Calculated properties

the fifth transition state in the aqueous oxidation of the Ge-Sn bond of GeF3-SnH3 (a cluster model of GeSn) by HO2⁻, 3 further explicit waters, etchant at 1 mol/L, multistep oxidation; at this point: Ge-O forms, O-O breaks and H transfer
functional: B3LYP-D4/C-PCM
Ge-Sn bond distance (bond to the leaving group): 3.384 Å
imaginary frequency magnitude: 460 cm^-1
incipient Ge–O bond length: 2.078 Å
bond angle between the attacking and departing groups: 36 degrees